DFT results

rock-salt PbS, +1.5% biaxial strain parallel to (001) / GGA-PBE / computed bandgap energy 0.52 eV [experiment: unstrained PbS (Fm-3m): band gap = 0.4 eV (bulk)]
Ti2TaC3 (P-3m1, No. 164) / PBE+SOC / DOS within ~0.2 eV of EF 0.258 states/eV per atom
NiZn3 (P4/mmm) / PET-OMat-S (machine-learned potential) / atomic volume 13.4 A^3/atom
AlB2-type ZrB2, under 5 GPa / GGA-PBEsol / bulk modulus K 270 GPa [experiment: ZrB2 (AlB2 type, P6/mmm) at ambient pressure: bulk modulus = 215 GPa]